Computed values

SrCa2PbO (space group P4/mmm, no. 123) was studied in DFT-PBEsol, where its highest zone-centre vibration of the computed cell equals 309.5 cm⁻¹.